First-principles data

| formula | symmetry | case | functional | remark | result |
|---|---|---|---|---|---|
| In2Al5GaB2P10 | Cm | - | PET-OMat-S (machine-learned potential) | - | formation energy -0.28 eV per atom |
| Nb3Mo3Pt2 | R32 | - | DFT (r2SCAN) | doubtful | electronic DOS in a window of about ±0.4 eV centered on the Fermi energy 1.049 states/eV per atom |
| La4PtPd3 | Pmm2 | neutral Pd-on-Pt antisite, 32-atom cell | DFT (PBEsol) | - | electronic DOS in a window of about ±0.4 eV centered on the Fermi energy 0.764 states/eV per atom |
| Ba2LaTaO6 | R-3 | Ce on the Ba site, 12.5% Ce doping | DFT (r2SCAN) | doubtful | net magnetic moment of the simulation cell (spin only) 1.94 μ_B |
| AgGaSeTe | I2_12_12_1 | Cu on the Ag site, 25% Cu doping | hybrid DFT (HSE06) | - | a-axis lattice constant 6.044 angstrom; cell length b 6.204 angstrom; c 11.59 angstrom; average nearest-neighbor distance at the 4-coordinate dopant site 2.581 angstrom; change in average atomic volume -2.816 % |
| Zr3S2Te4 | P3m1 | Nb substituting for Zr (site 2 of 3), 1 in 12 | r2SCAN+D3(BJ) | doubtful | ΔE_sub 1.71 eV |
| Y3Fe4Ga4(001) surface | I-43m | film 7.3 angstroms in thickness | DFT (PBEsol) | - | total magnetic moment per atom 0.43 μB/atom |
| Pt12Si3Ge | P-42m | - | HSE12s | - | average volume per atom 14.6 Å³ per atom |
| rhombohedral MoB2 | - | - | DFT (PBEsol) | - | electronic DOS in a window of about ±0.4 eV centered on the Fermi energy 0.289 states/eV per atom |
| Sr2La2MgIn3 | R3m | - | hybrid DFT (HSE06) | - | calculated E_g 0.00 eV |
| Hf4NiGe4 | C2/m | Zr on the Hf site (14-fold site), 1 out of 12 | SG4 | doubtful: it includes the strain energy of another functional's geometry | ΔE_sub -0.27 eV |
| Ba4La4Sb3As | Amm2 | - | WC | - | electronic DOS in a window of about ±0.4 eV centered on the Fermi energy 1.091 states/eV per atom |